When the (0 1 0) surface plane of monoclinic GeSi₂N₄ (P2₁/m, #11) (7.4 Å film) is calculated with LDA (remark: doubtful: it includes the strain energy of another functional's geometry), the surface energy σ is 2.83 J/m2.
When the (1 0 0) surface plane of orthorhombic ordered Zr₀.₅Ti₀.₅O₂ (Pmma, #51) (5.8 Å film) is calculated with SevenNet-l3i5+D3(BJ) (machine-learned potential), the surface energy σ is 0.98 J/m2.
We ran LDA on the (001) surface of Ti2Ag (I4/mmm) (11.8 Å film) and found that its surface energy σ is 3.04 J/m2.
We ran PBE on the (10-10) surface plane of gallium nitride (GaN) (8.4 Å film) and found that its surface energy σ is 1.53 J/m2.
When the (0001) surface plane of hcp copper (8.3 Å film) is calculated with PBEsol, the surface energy σ is 1.64 J/m2. In experiments on Cu (Fm-3m), the mean surface energy is 1.65 J/m² (solid-vapor).
When the (110) surface of L10 AuAg (P4/mmm) (8.2 Å film) is calculated with MACE-MPA-0 (machine-learned potential), the surface energy σ is 0.83 J/m2.
We ran MACE-MPA-0 (machine-learned potential) on the (1 1 0) surface plane of orthorhombic cesium strontium chloride (CsSrCl₃) (Cmcm, #63) (12.4 Å film) and found that its surface energy σ is 0.26 J/m2.
When the (001) surface of rock-salt KCl (Fm-3m) (12.5 Å film) is calculated with WC (remark: doubtful: it includes the strain energy of another functional's geometry), the surface energy σ is 0.11 J/m2. Experiment gives it a surface energy of 0.11 J/m² (single crystal, (001) face, 298 K, in air, cleavage).
When the (11-20) surface plane of wurtzite aluminum phosphide (P6₃mc, #186) (9.7 Å film) is calculated with revTPSS (remark: doubtful: it includes the strain energy of another functional's geometry), the surface energy σ is 0.84 J/m2.
We ran r²SCAN on the (0 0 1) surface plane of monoclinic Al₄GeO₈ (C2/m, #12) (15.2 Å film) (remark: doubtful: it includes the strain energy of another functional's geometry) and found that its surface energy σ is 1.74 J/m2.
We ran LDA on the (1 0 0) surface plane of orthorhombic silver indium sulfide (AgInS₂) (Pna2₁, #33) (10.5 Å film) (remark: doubtful: it includes the strain energy of another functional's geometry) and found that its surface energy σ is 0.48 J/m2.
When the (10-10) surface plane of hexagonal ZnCdMgTe₃ (P6₃mc, #186) (3.9 Å film) is calculated with PET-OMAD-S (machine-learned potential), the surface energy σ is 0.25 J/m2.
We ran PBE on the (0 1 0) surface plane of orthorhombic HgPb₃SeTe₃ (Amm2, #38) (12.1 Å film) (remark: doubtful: it includes the strain energy of another functional's geometry) and found that its surface energy σ is 0.26 J/m2.
We ran r²SCAN on the (11-20) surface of Al2PAs (P3m1) (5.9 Å film) (remark: doubtful: it includes the strain energy of another functional's geometry) and found that its surface energy σ is 0.91 J/m2.
When the (1 0 0) surface plane of orthorhombic IrTiO₄ (Cmmm, #65) (9.6 Å film) is calculated with PBEsol, the surface energy σ is 1.52 J/m2.
We ran r²SCAN on the (1 0 0) surface plane of monoclinic zirconia (ZrO₂) (C2/m, #12) (6.3 Å film) and found that its surface energy σ is 0.73 J/m2. Measurements on ZrO2 (monoclinic, P21/c) find a mean surface energy of 2.9 J/m² (surface enthalpy, hydrated surface, averaged over facets, calorimetry on nanoparticles).